First-principles data

According to DFT-PBEsol, monoclinic AuGeAs$_2$ (space group C2/m) (+1.5% biaxial strain in the (010) plane) has an atomic volume of 19.8 Å3/atom.
At the DFT-PBEsol level, orthorhombic Y$_3$HfN$_4$ (yttrium hafnium nitride) (space group Cmmm) shows a density of states N(E) averaged over approximately E$_F$ ± 0.2 eV of 0.140 states/eV per atom, a Hill-averaged shear modulus G$_H$ of 147.3 GPa, a polycrystalline Young's modulus (Hill) of 354.3 GPa, a Poisson's ratio ν$_H$ in the Hill approximation of 0.203, a polycrystalline P-wave velocity of 7.130 km s⁻¹ and a polycrystalline transverse sound velocity of 4.354 km s⁻¹.